Calculated properties

- Ge$_{6}$SnSi$_{3}$C$_{6}$ (Pm, #6): HSE (remark: doubtful: it includes the strain energy of another functional's geometry) ΔE$_{mix}$ vs. Fmm2 Ge$_{3}$Si$_{2}$C$_{3}$ and Fmm2 Ge$_{3}$Sn$_{2}$C$_{3}$ 11.21 meV per atom
- Ge$_{3}$SnSiC$_{3}$ (Cm, #8): revTPSS (remark: doubtful: it includes the strain energy of another functional's geometry) ΔE$_{mix}$ vs. Fmm2 Ge$_{3}$Si$_{2}$C$_{3}$ and Fmm2 Ge$_{3}$Sn$_{2}$C$_{3}$ -13.02 meV per atom